{"compound": "bare monoclinic HfO2(001)", "system": "ordered monolayer of the carboxylic acid C5H10O2 (R-COOH → RCOO* + H*, R = butyl, H* on a surface anion), 3.79 molecules per nm², 1 per cell", "method": "optB88-vdW on rev-vdW-DF2 geometries", "remark": "this kind of calculation missed its lab check; such changes were mostly too negative; includes a rearrangement of the surface", "work function change upon coating (vacuum level shift, no band bending) [eV]": -1.83}
{"compound": "the gas-phase dissociative electron attachment e⁻ + Ru(EtCp)(dmpd) → Ru(dmpd) + EtCp⁻", "system": "dmpd: 2,4-dimethylpentadienyl", "method": "r2SCAN-D4//ωB97X-D3(BJ)", "remark": "not checked against measurements", "thermodynamic threshold energy at 0 K [eV]": 3.63}
{"compound": "the reaction Ti(N(CH3)2)2Cl2(g) + 3/2 [AlI3]2(g) + 7/2 H2(g) → TiAl(s) + 2 AlCl(g) + 2 CH3NCH2(g) + 9 HI(g)", "method": "CCSD(T) with measured sublimation enthalpies and rev-vdW-DF2's formation energy of the solid", "reaction enthalpy ΔH at T = 298 K [eV]": 15.80}
{"compound": "interstitially incorporated Ru in amorphous Ta50N32O18", "system": "relaxed from the largest voids, mean over sites", "method": "PBEsol on r2SCAN geometries", "remark": "the same calculation in r2SCAN missed its lab check; a learned potential made the glass; other atoms move most in some hops; the glass settled further at some sites; single hops understate the barrier to diffusion", "lowest single-hop migration barrier [eV]": 1.56, "E_sol at the TS of the minimum-barrier hop (vs. bulk Ru) [eV]": 2.14}
{"compound": "NO(a) → N(a) + O(a) dissociation step on the Co/Si-terminated CoSi2(110) facet", "method": "harmonic transition-state theory on rev-vdW-DF2", "remark": "this method missed its lab check on barriers", "log10 of the forward rate coefficient in s⁻¹ at 200 °C": 9.7, "log10 of the forward rate coefficient in s⁻¹ at 300 °C": 10.0, "log10 of the forward rate coefficient in s⁻¹ at 400 °C": 10.3, "log₁₀(k_−1/s⁻¹), reverse step, per site with θ = 1 for each reacting adsorbate, T = 300 °C": -14.3}
{"compound": "planar-constrained hexagonal h-GaN with 50% of the cations replaced by Sc", "system": "clamped to the wurtzite phase's (0001) plane at +2% biaxial strain, one quasi-random Ga24Sc24N48 cell", "method": "PBEsol", "remark": "not checked against measurements", "energy relative to the wurtzite film [meV per formula unit]": 77.3}
{"compound": "beta-Si3N4", "space_group": "P63/m", "system": "N on Si's site, net spin 1 μB at charge -4 and 0 μB at charge -5", "method": "DD-r2SCAN", "remark": "one charge is never the lowest (negative U); the same atoms are lower as another defect; an unsure charge correction", "charge-state transition level (-5/-4) referenced to the VBM [eV]": 5.37, "charge-state transition level (-5/-4) under the CBM [eV]": 1.58}
{"compound": "reaction RuO(tmm)* → Ru(tmm)* + O* on Ru(10-11)", "system": "tmm: trimethylenemethane", "method": "RPBE//rev-vdW-DF2", "remark": "this method puts whole depositions too far uphill", "reaction energy for separately adsorbed reactants and products [eV]": -0.19}
{"compound": "amorphous 1:3:6 indium-gallium-zinc oxide", "system": "O atom (bonded to 3 Zn at 1.89 to 1.92 Å), defect-free, quenched sample 3", "method": "LAK on r2SCAN geometries", "remark": "such values missed their lab check; a learned potential made the glass", "nuclear quadrupole coupling constant C_Q of ¹⁷O [MHz]": 2.75}
{"compound": "free pair of neutral niobium and mercury atoms", "system": "lowest electronic state found, head-on collision, by centre-of-mass energy", "method": "scalar-relativistic MP2", "remark": "not checked against measurements", "internuclear separation at closest approach for E = 1 eV [Å]": 2.252, "internuclear separation at closest approach for E = 3 eV [Å]": 2.064, "internuclear separation at closest approach for E = 10 eV [Å]": 1.797, "internuclear separation at closest approach for E = 30 eV [Å]": 1.525, "internuclear separation at closest approach for E = 100 eV [Å]": 1.227, "internuclear separation at closest approach for E = 300 eV [Å]": 0.978}
{"compound": "electron-attachment-induced CF2 loss from gas-phase CHF2CF2 giving CHF2⁻", "system": "parent molecule: 1,1,2,2-tetrafluoroethyl radical", "method": "ωB97M-V//ωB97X-D3(BJ)", "remark": "not checked against measurements", "thermodynamic threshold energy at 0 K [eV]": 1.51}
{"compound": "CH2NH(a) → CH2(a) + NH(a) at the Si-terminated NbSi2(10-12) surface", "method": "rev-vdW-DF2", "remark": "this method missed its lab check; the surface itself rearranges", "activation energy from the adsorbed reactant [eV]": 0.91, "apparent activation barrier, referenced to the gas-phase reactant [eV]": -1.01}